{"compound": "YNiRu2Ga4 intermetallic", "space_group": "No. 166", "method": "r²SCAN", "abs. cross section per particle volume (small sphere in water, 400–700 nm) [μm²/μm³]": 18, "abs. cross section per particle volume (small sphere in water, 700–1350 nm) [μm²/μm³]": 5.2}
{"compound": "YZrTe4", "space_group": "P2/m", "method": "r2SCAN+rVV10", "abs. cross section per particle volume (small sphere in water, 400–700 nm) [μm²/μm³]": 21, "abs. cross section per particle volume (small sphere in water, 700–1350 nm) [μm²/μm³]": 8.7}
{"compound": "TiMn6Ge6", "space_group": "P6/mmm", "method": "r²SCAN", "abs. cross section per particle volume (small sphere in water, 400–700 nm) [μm²/μm³]": 13, "abs. cross section per particle volume (small sphere in water, 700–1350 nm) [μm²/μm³]": 4.3}
{"compound": "HfZrGe", "space_group": "P-62m", "method": "r²SCAN", "abs. cross section per particle volume (small sphere in water, 400–700 nm) [μm²/μm³]": 16, "abs. cross section per particle volume (small sphere in water, 700–1350 nm) [μm²/μm³]": 3.8}
{"compound": "titanium palladium silicide Ti4PdSi", "space_group": "No. 124", "method": "r²SCAN", "abs. cross section per particle volume (small sphere in water, 400–700 nm) [μm²/μm³]": 15, "abs. cross section per particle volume (small sphere in water, 700–1350 nm) [μm²/μm³]": 4.4}
{"compound": "ZrFe6Sn6 intermetallic", "space_group": "No. 191", "method": "r²SCAN", "abs. cross section per particle volume (small sphere in water, 400–700 nm) [μm²/μm³]": 11, "abs. cross section per particle volume (small sphere in water, 700–1350 nm) [μm²/μm³]": 4.0}
{"compound": "Heusler Cu2TiIn", "method": "r²SCAN", "abs. cross section per particle volume (small sphere in water, 400–700 nm) [μm²/μm³]": 12, "abs. cross section per particle volume (small sphere in water, 700–1350 nm) [μm²/μm³]": 7.2}
{"compound": "platinum silver phosphide Pt3AgP", "space_group": "No. 12", "method": "r²SCAN", "abs. cross section per particle volume (small sphere in water, 400–700 nm) [μm²/μm³]": 20, "abs. cross section per particle volume (small sphere in water, 700–1350 nm) [μm²/μm³]": 5.5}
{"compound": "BaAgBi3 intermetallic", "space_group": "No. 31", "method": "r2SCAN+rVV10", "abs. cross section per particle volume (small sphere in water, 400–700 nm) [μm²/μm³]": 17, "abs. cross section per particle volume (small sphere in water, 700–1350 nm) [μm²/μm³]": 5.2}
{"compound": "yttrium magnesium rhodium boride Y2MgRh5B2", "space_group": "No. 127", "method": "r²SCAN", "abs. cross section per particle volume (small sphere in water, 400–700 nm) [μm²/μm³]": 17, "abs. cross section per particle volume (small sphere in water, 700–1350 nm) [μm²/μm³]": 6.5}
{"compound": "yttrium platinum sulfide Y4PtS3", "space_group": "No. 65", "method": "r²SCAN", "abs. cross section per particle volume (small sphere in water, 400–700 nm) [μm²/μm³]": 25, "abs. cross section per particle volume (small sphere in water, 700–1350 nm) [μm²/μm³]": 13}
{"compound": "yttrium rhodium boride Y3Rh5B2", "space_group": "No. 127", "method": "r²SCAN", "abs. cross section per particle volume (small sphere in water, 400–700 nm) [μm²/μm³]": 19, "abs. cross section per particle volume (small sphere in water, 700–1350 nm) [μm²/μm³]": 5.6}